Within r2SCAN, Mg2CoPt9 [P4/mmm] is found to have a states at the Fermi level per eV per atom of its element (Co 3d) of 0.60 and a states at the Fermi level per eV per atom of its element (Pt 5d) of 0.83.
Within r²SCAN+U, PuCm2O6 [P-3m1] is found to have a states at the Fermi level per eV per atom of its element (Pu 6d) of 0.013, a states at the Fermi level per eV per atom of its element (Pu 5f) of 0.10, a states at the Fermi level per eV per atom of its element (Cm 6d) of 0.020, a states at the Fermi level per eV per atom of its element (Cm 5f) of 0.70 and a states at the Fermi level per eV per atom of its element (O 2p) of 0.17.
Sr2RhInN [P4/mmm] was studied in r2SCAN, where its states at the Fermi level per eV per atom of its element (Sr 4d) equals 0.38, its states at the Fermi level per eV per atom of its element (Rh 4d) equals 0.75, its states at the Fermi level per eV per atom of its element (In 5s) equals 0.081, its states at the Fermi level per eV per atom of its element (In 5p) equals 1.06 and its states at the Fermi level per eV per atom of its element (N 2p) equals 0.37.
YIn [Pnma] was studied in r2SCAN, where its states at the Fermi level per eV per atom of its element (Y 4d) equals 0.76, its states at the Fermi level per eV per atom of its element (In 5s) equals 0.027 and its states at the Fermi level per eV per atom of its element (In 5p) equals 0.22.
Within r2SCAN, V₃B₄ [Immm] is found to have a states at the Fermi level per eV per atom of its element (V 3d) of 0.80 and a states at the Fermi level per eV per atom of its element (B 2p) of 0.051.
Y₄CrGa₁₂ [Im-3m] was studied in r2SCAN, where its states at the Fermi level per eV per atom of its element (Y 4d) equals 0.43, its states at the Fermi level per eV per atom of its element (Cr 3d) equals 0.63, its states at the Fermi level per eV per atom of its element (Ga 4s) equals 0.042 and its states at the Fermi level per eV per atom of its element (Ga 4p) equals 0.22.
Within r2SCAN, Nb₂VGa₂ [P4/mbm] is found to have a states at the Fermi level per eV per atom of its element (Nb 4d) of 0.58, a states at the Fermi level per eV per atom of its element (V 3d) of 0.80, a states at the Fermi level per eV per atom of its element (Ga 4s) of 0.004 and a states at the Fermi level per eV per atom of its element (Ga 4p) of 0.076.
Fe₅NiRh₂ [I4/mmm] was studied in r2SCAN, where its states at the Fermi level per eV per atom of its element (Fe 3d) equals 0.62, its states at the Fermi level per eV per atom of its element (Ni 3d) equals 1.05 and its states at the Fermi level per eV per atom of its element (Rh 4d) equals 0.20.